DFT results

Crystal  Symmetry  System  Functional  Remark  Result  observed
FrOsF6  #148  (11-20) face, d_slab = 12.1 Å  PBEsol  -  conduction band minimum below the vacuum level 5.5 eV  -
SrSiAs2  #122  -  r2SCAN  -  calculated minimum direct energy gap 1.372 eV  -
Ti4MoC5  R-3m  Sc substituting for Ti (site 1 of 2), 1 in 16  PBEsol  -  density of states within about 0.4 eV of the Fermi energy 0.254 states/eV per atom  -
La2O3  #167  -  r2SCAN  -  formation enthalpy -3.6 eV/atom  La2O3 (P-3m1): formation enthalpy = -1794.1 kJ/mol (298 K)
W5Mo3  #123  (110) face, d_slab = 8.9 Å  WC  doubtful  density of states within about 0.2 eV of the Fermi energy 0.836 states/eV per atom  -
Y5S6  C2/m  -  r2SCAN+SOC  doubtful: it includes the strain energy of another functional's geometry  formation enthalpy -2.4 eV/atom  -
BaBePH  #156  -  HSE06  -  calculated band gap 2.1 eV  -
CoNi2Zn  #123  (110) face, d_slab = 7.1 Å  r2SCAN  -  average nearest-neighbor distance 2.428 Å; extent of the slab's atomic coordinates along the surface normal 5.731 Å; min. internuclear distance 2.405 Å  -
YSc2Pd3  #123  -  OFR2  doubtful: it includes the strain energy of another functional's geometry  formation enthalpy -0.9 eV/atom  -
PbF3  -  (001) film, about 9 Å thick, with Cl for the outermost F  HISS  -  calculated minimum direct energy gap 4.304 eV  -
SnZnCrSe4  #74  Au_Sn, 1 out of 4  PBEsol+DMFT  -  largest screened d-shell local moment in the paramagnetic phase 3.405 μB; largest equal-time local magnetic moment of any d shell 3.605 μB  -
CoCr2Se4  #12  (110) face, d_slab = 10.2 Å  r2SCAN  -  density of states within about 0.2 eV of the Fermi energy 0.361 states/eV per atom; near-E_F spin polarization 68.42 %; maximum atom-resolved spin moment 3.123 μB  -